Calculated properties

1. WMo (R3, #146), neutral missing W atom (14-fold site), W-rich environment, 32 atoms per supercell: HSE06 (remark: doubtful: it includes the strain energy of another functional's geometry) formation energy E_f 4.2 eV
2. CaCu2Si (P6_3/mmc, #194): PBEsol atomic volume 17 A^3/atom
3. Ir2Rh9Co (P4/mmm), neutral Ir vacancy, 48-atom cell: PBEsol (remark: not the ground state) average DOS within approximately ±0.4 eV of the Fermi level 1.291 states/eV per atom, spin polarisation of the electronic states near the Fermi level -1.35 %, total magnetic moment per cell 8.278 μB, maximum local spin moment 1.732 μB
4. ZrTaW2C4 (P21/m), (100) surface, 11.9 Å film: HSE06 calculated bandgap energy 0.0 eV
5. ZrNb2CrC4 (R3m, #160), (11-20) surface plane, 4.7 Å slab: PBEsol magnetization M 0.0 μB per atom
6. InGa4Al3Se8 (P3m1, #156), Si on the Al site (site 1 of 3), 1-in-12 replacement: HSE06+D3(BJ) (remark: doubtful) calculated max. energy gap near EF 0.841 eV, total magnetic moment per cell 0.500 μB, maximum local spin moment 0.033 μB
7. SrPb2O2Cl2 (C2/m, #12), two-dimensional structure, 2-layer: rVV10 electron affinity (EA) 3.6 eV
8. Ti2WNb2C5 (R3m, #160), neutral missing C atom (next to 6 Nb), 40-atom supercell: r2SCAN+SOC average DOS within approximately ±0.4 eV of the Fermi level 0.307 states/eV per atom
9. CuZnAs (F-43m, #216), (110) surface plane, 10.1 Å slab: PBEsol specific surface energy 0.9 J/m²
10. Mg4Zr4ZnCd (Cmmm): r2SCAN ΔEf -0.1 eV atom⁻¹
11. chalcopyrite AgInSe2 (I-42d), As substituting for Se, 1 in 20: r2SCAN a-axis lattice constant 6.153 Å, c 11.84 Å, avg. dopant–NN distance (4 neighbors) 2.580 Å, lattice volume change on a per-atom basis -0.217 %
12. Pd2PtAgO6 (Cmmm, #65): r2SCAN average DOS within approximately ±0.4 eV of the Fermi level 0.364 states/eV per atom, ΔH_mix relative to Pt3AgO6 (Cmmm) and Pd3AgO6 (Cmmm) 9.775 meV per atom
13. Ti4Cu3PtAl8 (I4/mmm): r2SCAN ΔEf -0.5 eV atom⁻¹
14. Ga2Al2NP3 (R3m, #160): HSE06 calculated max. energy gap near EF 0.786 eV, calculated E_gap (HOMO-LUMO) 0.786 eV
15. Ta3Nb (P4/mmm, #123), neutral missing Ta atom (next to 4 Nb and 4 Ta), Ta-rich environment, 32 atoms per supercell: PET-OMat-S (machine-learned potential) formation energy E_f 2.5 eV
16. MgV2O2F8 (C2/m, #12), two-dimensional structure, 3-layer: LDA VBM depth below vacuum 9.9 eV
17. Sc8C3Se4O (R-3m), neutral H interstitial, 32-atom cell, from the pure elements: optB88-vdW (remark: doubtful: it includes the strain energy of another functional's geometry) formation energy E_f 0.4 eV
18. YTaN2 (P6_3/mmc, #194), Gd on the Y site, 1-in-8 replacement: r2SCAN average DOS within approximately ±0.4 eV of the Fermi level 0.039 states/eV per atom, spin polarisation of the electronic states near the Fermi level 7.00 %, total magnetic moment per cell 7.022 μB, maximum local spin moment 6.906 μB
19. La3Fe2B2N3 (I4/mmm, #139), (100) surface plane, 3.6 Å slab: PBEsol specific surface energy 1.5 J/m²
20. FePd2Se2 (Ibam, #72): r2SCAN-L average DOS within approximately ±0.4 eV of the Fermi level 0.515 states/eV per atom, spin polarisation of the electronic states near the Fermi level -10.66 %, maximum local spin moment 0.853 μB
21. SrAuZn3 (I4mm, #107): PBEsol K0 66 GPa
22. double perovskite Ba2ZnReO6, Pb on the Ba site, 1-in-8 replacement: r2SCAN a-axis lattice constant 8.085 Å, avg. dopant–NN distance (12 neighbors) 2.840 Å, lattice volume change on a per-atom basis -0.561 %
23. Ti6WO12 (R-3), (11-20) surface, 9.0 Å film: PBEsol work function 3.7 eV
24. NbW4 (C2/m, #12): PBEsol lowest zone-centre optic mode frequency (negative when imaginary) 131.7 1/cm
25. NiAu (P4/nmm), (101) surface, 10.4 Å film: MACE-MPA-0 (machine-learned potential) specific surface energy 1.3 J/m²
26. La2AuCu2 (P4/mbm, #127), Co on the Cu site, 1-in-12 replacement: r2SCAN substitutional energy 0.3 eV
27. K5H3F2 (C2/m, #12): vdW-DF2 (remark: doubtful: it includes the strain energy of another functional's geometry) ΔEf -1.4 eV atom⁻¹
28. V2Sn2S5Se3 (Cm, #8), two-dimensional structure, 1 layer thick: HSE06+D3(BJ) (remark: doubtful: the cells may be in different spin or electronic states, so their differences needn't come from the stated change) magnetization M 0.2 μB per atom
29. Sc4PdAg3 (P4/mmm, #123): HSE03 average DOS within approximately ±0.2 eV of the Fermi level 0.668 states/eV per atom
30. Ni2CuAl (I4/mmm, #139), (100) surface plane, 7.4 Å slab: r2SCAN average DOS within approximately ±0.2 eV of the Fermi level 0.511 states/eV per atom
31. GaAlNP (P-4m2, #115), C on the N site, 1-in-8 replacement: r2SCAN a-axis lattice constant 3.472 Å, c 10.08 Å, avg. dopant–NN distance (4 neighbors) 1.998 Å, lattice volume change on a per-atom basis 0.383 %
32. Ca2Pt4AgGa3 (P-4m2, #115), neutral missing Pt atom (site 1 of 3), 30-atom supercell, referenced to the pure elements: PET-OMAD-S (machine-learned potential) formation energy E_f 1.9 eV